First-principles data

1. clean (111) surface of copper, surface Cu atom (bonded to 9 Cu, and to C and W of the adsorbate; 0.1 Å above the adsorbate-free surface's top heavy atom; one of 2 alike) beside reacted W(CO)6 (split into C5O5W (on Cu) and CO (on Cu)), surface concentration Γ = 1.14 nm⁻²: r2SCAN+rVV10 (remark: other products may be lower) d_min(Cu–Cu) 2.51 Å, length of the longest copper–copper bond 2.55 Å, substrate–adsorbate bond distance d(Cu–C) 2.45 Å, substrate–adsorbate bond distance d(Cu–W) 2.76 Å